## TaScO₃F₂ (#32)
PBE0 results
calculated band gap Eg: 5.1 eV

## tetragonal germanium phosphide
r2SCAN meta-GGA results
density ρ: 4.81 g/cm³
decomposition energy (negative if stable): 102 meV atom⁻¹
cohesion energy: 3.55 eV/atom
total density of states (TDOS) at EF: 0.20 per eV per atom
experiment: density 4.9 g/cm³ (tetragonal high-pressure phase (distorted NaCl), quenched, X-ray density)